GFN1-xTB (tight binding) predicts that rhombohedral graphite (C) (R3̄m, #166) (under uniaxial strain of -2% in the [112̄0] direction) has an energy relative to the unstrained cell of 11.85 meV/atom and a uniaxial stress, positive in tension of -22.45 GPa.